DFT results

Co3Ga2In2 (R-3m) (+0.75% biaxial strain in the (10-10) plane) was studied in PET-OMat-S (machine-learned potential), where its mean atomic volume equals 15 A^3/atom.
FeBi2F8 (C2/m, #12) was studied in r2SCAN0, where its calculated energy band gap equals 4.2 eV.
Ni5Ge (C2/m, #12) was studied in BEEF-vdW, where its magnetic moment per atom equals 0.1 μ_B/atom.
Within LAK, Ti4FeRh (P4/mmm) (-1% uniaxial strain along [110]) is found to have a density of states within about 0.2 eV of the Fermi energy of 0.700 states/eV per atom.
Zr2VNiGe2 (P-4m2, #115) was studied in LDA (remark: without LO-TO splitting), where its ω_max(Γ) equals 321 cm⁻¹.
Within PBEsol, BaZrIrAl (F-43m, #216) is found to have a mean atomic volume of 20 A^3/atom.
Within r2SCAN, Sb3Se2S2 (C2/m, #12) is found to have a density of states within about 0.2 eV of the Fermi energy of 0.296 states/eV per atom.
In2B3N5 (I-4m2, #119) was studied in MACE-MPA-0 (machine-learned potential) (remark: doubtful: the cell is unstable against strain in DFT), where its GH equals 42.45 GPa, its E_VRH equals 120.4 GPa, its C11 equals 491.5 GPa, its C12 equals 114.5 GPa, its C13 equals 167.1 GPa and its C33 equals 339.4 GPa.